PBEsol+DMFT gives Mn₆PdRu [Pm-3, No. 200] (same cell size and shape as V₆RuPd) a calculated band gap Eg of 0.00 eV.
HSE gives Pb₃Si₃Sn₂ [Amm2, No. 38] a calculated band gap Eg of 0.00 eV.
HSE predicts that B2 AlPd [Pm-3m, No. 221] (uniaxial [111] strain of +1%, laterally clamped) has a calculated band gap Eg of 0.00 eV.
LAK gives Co3CuAl4 [P2/m] (+3.6% uniaxial strain along [001], other dimensions held) a calculated band gap Eg of 0.00 eV.
AM05 gives AlCoSr₂ [R3m, No. 160] (same cell size and shape as Sr₂PdAl) a calculated band gap Eg of 0.00 eV.
HSE predicts that Ta3VRh2 [Fmm2] has a calculated band gap Eg of 0.00 eV.
WC predicts that Ag₇In [Fm-3m, No. 225] has a calculated band gap Eg of 0.00 eV.
LAK predicts that CaB2O4 [Cccm] has a calculated band gap Eg of 5.88 eV.
HLE16 predicts that Cd₂Hg₄SeTe₅ [Cm, No. 8] (same cell size and shape as Hg₄Zn₂SeTe₅) has a calculated band gap Eg of 0.46 eV.
HSE predicts that Ga₆Sr [P4/mmm, No. 123] has a calculated band gap Eg of 0.00 eV.
HISS+SOC predicts that TaNbW2Co8 [P3m1] (-3% uniaxial strain along [1-100]) has a calculated band gap Eg of 0.00 eV.
EV93 predicts that InMn₂Rh₃ [P4/mmm, No. 123] (+1.6% strain applied along the [001] axis) has a calculated band gap Eg of 0.00 eV.
r2SCAN+SOC gives Pb2ZrO2Se2 [I4/mmm] (+1% uniaxial strain along [110]) a calculated band gap Eg of 1.30 eV.
r2SCAN+rVV10 gives CoNi₆PtSi₈ [Pm, No. 6] (under biaxial strain of -2% in the (001) plane) a calculated band gap Eg of 0.00 eV.
HSE gives As₃Be₂PPbSn [P1, No. 1] a calculated band gap Eg of 0.61 eV.
PBEsol+DMFT predicts that C40 CrSi₂ [P6₂22, No. 180] (under biaxial strain of -1.5% in the (0001) plane) has a calculated band gap Eg of 0.35 eV. When unstrained CrSi2 (P6222) is measured, the band gap is 0.3 eV (300 K).